First-principles data

| Compound | Symmetry | System | Method | Volume per atom [Å³ per atom] |
|---|---|---|---|---|
| AlB2Sb3 | #156 | - | DFT-LDA | 20.6 |
| CaZn2In | #123 | - | HSE06 hybrid DFT | 22.3 |
| Pd4PtAg4 | #139 | -2% [001] uniaxial strain | r2SCAN meta-GGA | 15.8 |
| TiNb3Si8 | #8 | - | MACE-MPA-0 (machine-learned potential) | 14.8 |
| MoPt3Al2 | P4/mmm | - | DFT-LDA | 14.2 |
| AgCuF6 | #148 | (11-20)-plane biaxial strain: +2.4% | HSE06 hybrid DFT | 13.4 |
| Mo3N | P6322 | - | BEEF-vdW | 13.4 |
| Na2TlNbO4 | #121 | - | r2SCAN+D3(BJ) | 16.1 |